{"compound": "orthorhombic MgCd₃O₄", "space_group": "Pmn2₁", "method": "DFT (r2SCAN)", "magnetic moment per atom [Bohr magnetons per atom]": 0.0}
{"compound": "orthorhombic Ti₃CuSi₃", "space_group": "Cmcm", "method": "DFT (r2SCAN)", "magnetic moment per atom [Bohr magnetons per atom]": 0.0}
{"compound": "NaCrTiO4", "space_group": "Pmc21", "method": "DFT (r2SCAN)", "magnetic moment per atom [Bohr magnetons per atom]": 0.0}
{"compound": "Bi16O25", "space_group": "P1", "method": "DFT (r2SCAN)", "magnetic moment per atom [Bohr magnetons per atom]": 0.0}
{"compound": "orthorhombic Tb₃BiO₇", "space_group": "Cmcm", "method": "hybrid DFT (HSE06)", "remark": "4f moments left out", "magnetic moment per atom [Bohr magnetons per atom]": 0.0}
{"compound": "orthorhombic NaCa₃SiS₃", "space_group": "Pban", "method": "DFT (r2SCAN)", "magnetic moment per atom [Bohr magnetons per atom]": 0.0}
{"compound": "Ag2Te2S", "space_group": "C2/m", "method": "r2SCAN+rVV10", "magnetic moment per atom [Bohr magnetons per atom]": 0.0}
{"compound": "orthorhombic Al₄SiC₄", "space_group": "Pnma", "method": "DFT (r2SCAN)", "magnetic moment per atom [Bohr magnetons per atom]": 0.0}